DFT results

formula & case & method & remark & result \\
\hline
hydroxylated monoclinic HfO$_{2}$(-111) (2.3 terminal and 2.3 bridging OH per nm²) with 0.8 HCl per nm² added & recoil ejection of H2O from the surface, T = 0 K, supercell area 1.31 nm², outward normal recoil of the whole H$_{2}$O species, with its O atom 0.59 Å deeper than the topmost atom and 1 O–Hf bond to the surface & r2SCAN+rVV10 on r2SCAN geometries & not checked against measurements & frozen-atom removal energy (to take neutral H2O far away with every atom frozen) 1.96 eV \\
pristine Al(111) after an uptake of 3.6 Cl atoms nm⁻² & recoil ejection of Cl from the surface, outermost Cl atom with 1 Cl-Al bond to the surface, recoil along the outward surface normal, 0.83 nm² cell, 0 K & RPBE on r2SCAN geometries & the same calculation in r2SCAN missed its lab check on differences between elements' cohesive energies & frozen-atom removal energy (to take neutral Cl far away with every atom frozen) 4.19 eV \\